compound, symmetry, functional, mean atomic volume [Å^3/atom]
YIr2Ge2, P4/nmm, HSE, 17.6